Calculations on BiInRb2I6 (space group R3) (at 4 GPa) with HSE06 yield a computed Eg of 1.61 eV.